Simulation summary

NiSO4 (Cmcm) by r2SCAN, with a whole hole → absorption cross-section at the first O K-edge peak with a full core hole 2.002 Mb, O K-edge first-peak energy with a full core hole 536.31 eV, first-inflection energy of the oxygen K absorption edge with a full 1s core hole 534.6 eV, energy of the strongest O K-edge peak (full core hole) 536.3 eV
Y2CuO4 (Cmce) by r2SCAN, with a whole hole → absorption cross-section at the first O K-edge peak with a full core hole 0.226 Mb, O K-edge first-peak energy with a full core hole 529.31 eV, first-inflection energy of the oxygen K absorption edge with a full 1s core hole 528.8 eV, energy of the strongest O K-edge peak (full core hole) 536.0 eV